Calculated properties

| crystal | case | functional | remark | E_f (vs. BH3(g), H2(g)) [eV] |
|---|---|---|---|---|
| BH2/Rh(111) with 1.9 acac nm⁻² preadsorbed | 1.57 nm² cell, acac: acetylacetonate | r2SCAN+rVV10//rev-vdW-DF2 | the same calculation in rev-vdW-DF2 missed its lab check on clean surfaces; the slab's lower magnetic state isn't used | -2.45 |